Simulation summary

Task: estimate the r2SCAN+DMFT at 600 K with no U on the anions and a fixed double counting result for CoFeP2 (P21/c).
Answer: DMFT-calculated visible light transmission (VLT) through a 10 nm metal layer 27 %, E_g from paramagnetic DMFT optics 0.0 eV, conductivity spectral weight from 0 to 0.5 eV in DMFT, normalised to its band-theory value 96 %, α_DMFT(λ = 5000 nm) 8.7 per μm, DMFT reflectance at 5000 nm 55 % and DMFT solar absorptance of a flat surface 51 %

Q: What does r2SCAN+DMFT at 600 K with a fixed double counting give for DyFeB4 (P2/m) (remark: 4f levels left out)?
A: The DMFT-calculated visible light transmission (VLT) through a 10 nm metal layer is 31 %, the E_g from paramagnetic DMFT optics is 0.0 eV, the conductivity spectral weight from 0 to 0.5 eV in DMFT, normalised to its band-theory value is 96 %, the α_DMFT(λ = 5000 nm) is 23.8 per μm, the DMFT reflectance at 5000 nm is 83 % and the DMFT solar absorptance of a flat surface is 53 %.